Calculated properties

CrTiN$_2$ in #166, Ta substituting for Ti, 1 out of 7
functional: PBEsol
D(E) averaged from about 0.4 eV below to about 0.4 eV above E$_F$: 0.392 states/eV per atom
spin polarization near the Fermi level: -17.74 %
cell spin magnetic moment: 13.46 μB
maximum local spin moment: 1.835 μB

V2S2SeTe in P3m1, neutral V vacancy (next to 6 S), 36-atom cell
functional: LDA
D(E) averaged from about 0.4 eV below to about 0.4 eV above E$_F$: 0.617 states/eV per atom
spin polarization near the Fermi level: -14.09 %
cell spin magnetic moment: 6.975 μB
maximum local spin moment: 0.786 μB